First-principles data

compound	symmetry	case	functional	result
PtFe2Ru	P4/mmm	-	GGA-PBE	density of states N(E) averaged over approximately E_F ± 0.4 eV 0.979 states/eV per atom; max. atomic spin moment m_s 2.580 μB
Ni6Pt2GeSi7	Pm	biaxially strained by -1% in the (001) plane	LDA	density of states N(E) averaged over approximately E_F ± 0.4 eV 0.315 states/eV per atom
filled skutterudite Fe4LaSb12	-	biaxially strained by +2.25% in the (111) plane	GGA-PBEsol	density of states N(E) averaged over approximately E_F ± 0.4 eV 0.370 states/eV per atom; spin polarization near the Fermi level -35.20 %; max. atomic spin moment m_s 0.273 μB; E_strain 11.77 meV/atom; average in-plane stress (σ_xx + σ_yy)/2 (tensile > 0) 3.730 GPa
V2Nb2Ta2C5N	Pm	-	LDA	density of states N(E) averaged over approximately E_F ± 0.4 eV 0.477 states/eV per atom